Within DFT-PBEsol, RuHfPb2O6 (I4/m) is found to have a mean atomic volume of 12.9 Å3/atom. Within DFT-PBEsol, Zr$_{Hf}$ in HfNb$_2$P (Cmcm, no. 63) (sublattice concentration 1/6) is found to have a substitution energy of -0.10 eV. Within hybrid DFT (HSE06), Ba$_{La}$ in Mg$_9$LaY$_2$ (R$\bar{3}$m, no. 166) (sublattice concentration 1/4) is found to have a density of states within about 0.4 eV of the Fermi energy of 0.689 states/eV per atom. The (110) surface of BeCdSe2 (I-42d) (8.0 Å film) was studied in DFT (r2SCAN), where its calculated lowest direct bandgap equals 2.697 eV. Within DFT (r2SCAN), La$_3$HfBi$_5$ (P6$_3$/mcm, no. 193) is found to have a density of states within about 0.4 eV of the Fermi energy of 0.336 states/eV per atom. Within DFT (r2SCAN), PtAuAl$_2$ (P2$_1$/c, no. 14) is found to have a theoretical density of 11.30 g/cm^3, an average nearest-neighbor distance of 2.522 angstrom, an interaxial angle β in the conventional cell of 90.17 deg and a mean interatomic distance between platinum and its 11 nearest neighbouring atoms of 2.794 angstrom. Within hybrid DFT (HSE06), ramsdellite TiO2 (Pnma) is found to have a calculated max. energy gap near E$_F$ of 4.135 eV and a calculated energy gap between occupied and unoccupied states of 4.135 eV. When TiO2 (phase not stated) is measured, the band gap is 3.2 eV (pure). Zn2Al3MnS8 (R-3m) was studied in DFT (r2SCAN), where its theoretical density equals 3.443 g/cm^3, its average nearest-neighbor distance equals 2.354 angstrom, its lattice parameter a equals 7.096 angstrom, its lattice constant c equals 17.36 angstrom and its mean interatomic distance between aluminum and its 6 nearest neighbouring atoms equals 2.412 angstrom. Within HLE17, a (100) film of Rb2PBr5 (about 12 Å thick (on the ordered crystal's own axes), with Cl for the outermost Br) is found to have an ionization potential (IP) of 7.19 eV. Within DFT (r2SCAN), a (010) slab of FeCoPt$_2$ (Cm, no. 8) (film thickness 4.0 Å) (remark: doubtful: it includes the strain energy of another functional's geometry) is found to have a γ$_{surf}$ of 2.09 J/m². Within hybrid DFT (HSE06), Mn$_{Mo}$ in Nb$_3$Mo (Fm$\bar{3}$m, no. 225) (sublattice concentration 1/8) is found to have a substitution energy of 1.99 eV. Within DFT-PBEsol, In$_{Al}$ in MoCo$_3$Al$_2$ (P4/mmm, no. 123) (25% In substitution) is found to have a density of states within about 0.4 eV of the Fermi energy of 0.671 states/eV per atom. Sn$_{Bi}$ in Pt$_5$GaBi (P4/mmm, no. 123) (sublattice concentration 1/4) was studied in DFT (r2SCAN), where its lattice parameter a equals 3.961 angstrom, its lattice constant c equals 7.712 angstrom, its mean distance between the dopant and its 8 nearest neighbours equals 2.753 angstrom and its change in average atomic volume equals -0.994 %. Within DFT (LDA), a neutral Y interstitial in Y2TeSe (P63/mmc) (32-atom cell, from the pure elements) (remark: doubtful: it includes the strain energy of another functional's geometry) is found to have a defect formation enthalpy ΔH$_f$ of 3.08 eV. Within hybrid DFT (HSE06), Zn$_{Cd}^{0}$ (site 3 of 3) in Cd$_3$Zn$_3$S$_4$Te$_2$ (Cm, no. 8) (supercell size: 36 atoms) is found to have a calculated max. energy gap near E$_F$ of 1.327 eV and a calculated energy gap between occupied and unoccupied states of 1.327 eV. Within DFT (r2SCAN), La$_3$CoBi (I4/mcm, no. 140) is found to have a density of states within about 0.4 eV of the Fermi energy of 0.652 states/eV per atom. Cr$_3$Pt$_2$Au$_3$ (Cmmm, no. 65) was studied in DFT (r2SCAN) (remark: not the ground state), where its ν (Hill average) equals 0.362, its v$_L$ (polycrystal) equals 3.869 km s⁻¹, its transverse wave speed c$_T$ in a polycrystalline solid equals 1.798 km s⁻¹ and its Debye temperature from elastic wave velocities equals 238.9 K. Within DFT (r2SCAN), Hf2CrB6 (P6/mmm) (remark: doubtful: it includes the strain energy of another functional's geometry) is found to have a ΔE$_f$ of -0.77 eV/atom. Within WC, a (101) slab of bct tin (I4/mmm, no. 139) (film thickness 7.7 Å) (remark: doubtful: it includes the strain energy of another functional's geometry) is found to have a γ$_{surf}$ of 0.44 J/m². In the lab, Sn (I41/amd) shows a mean surface energy of 0.685 J/m² (in Sn vapour, wire stretching). Within PET-OMat-S (machine-learned potential), a (010) slab of Sr$_3$Al$_2$Ge$_2$ (Immm, no. 71) (film thickness 7.2 Å) is found to have a γ$_{surf}$ of 0.67 J/m². La$_{Nb}$ in zeta-niobium pentoxide (sublattice concentration 1/8) was studied in DFT (r2SCAN), where its net spin magnetic moment per cell equals 2 μB and its largest local spin magnetic moment μ$_{spin}$ equals 1.094 μB. Within hybrid DFT (HSE06), a (001) slab of Ni$_8$Al (I4/mmm, no. 139) (film thickness 7.0 Å) (remark: doubtful: the cells may be in different spin or electronic states, so their differences needn't come from the stated change) is found to have a total magnetic moment per atom of 0.65 μ_B/atom. Within PET-OMat-S (machine-learned potential), v$_{Ti}^{0}$ in Ti$_3$Bi (Pm$\bar{3}$n, no. 223) (32-atom cell, Ti-rich growth conditions) is found to have a defect formation enthalpy ΔH$_f$ of 0.91 eV. Within rev-vdW-DF2, AgSbGa$_2$S$_5$ (P3m1, no. 156) is found to have a mean atomic volume of 22.0 Å3/atom. Within vdW-DF-cx, F substituting for O in Sr3CaIrO6 (R-3c) (1 in 24) (remark: doubtful: it includes the strain energy of another functional's geometry) is found to have a substitution energy of -0.81 eV. Within hybrid DFT (HSE06), Ga$_{Al}^{0}$ (site 3 of 3) in InGa$_3$Al$_3$N$_7$ (R3m, no. 160) (supercell size: 42 atoms) is found to have a calculated max. energy gap near E$_F$ of 2.268 eV and a calculated energy gap between occupied and unoccupied states of 2.268 eV. Within hybrid DFT (HSE06), ordered Na$_{0.8}$Li$_{0.2}$I (Immm, no. 71) is found to have a calculated E$_g$ of 4.70 eV. Within PET-OMat-S (machine-learned potential), Ca$_{Sr}$ (site 1 of 2) in BaSr$_3$Ti$_4$O$_{12}$ (P4/mmm, no. 123) (sublattice concentration 1/6) is found to have a substitution energy of 0.35 eV. Within hybrid DFT (HSE06), a (110) slab of ScHfRuCo (F$\bar{4}$3m, no. 216) (film thickness 6.7 Å) is found to have an E$_{vac}$ − E$_F$ of 4.14 eV. Within DFT-PBEsol, Pd substituting for Ag (next to 4 Ag, 5 Co and 3 Cu) in Co2Ag2Cu3 (Cm) (1 in 10) is found to have a density of states within about 0.4 eV of the Fermi energy of 0.750 states/eV per atom, a spin polarisation in the vicinity of the Fermi level of -57.27 %, a net spin magnetic moment per cell of 16.15 μB and a largest local spin magnetic moment μ$_{spin}$ of 1.673 μB. Within DFT-PBEsol, B$_{C}$ in TaMo$_3$C$_2$N$_2$ (P$\bar{6}$m2, no. 187) (sublattice concentration 1/8) is found to have a density of states within about 0.4 eV of the Fermi energy of 0.272 states/eV per atom. Within BEEF-vdW, a (11$\bar{2}$0) slab of CoAu$_3$Al$_6$ (P3m1, no. 156) (film thickness 8.5 Å) is found to have a density of states within about 0.2 eV of the Fermi energy of 0.325 states/eV per atom.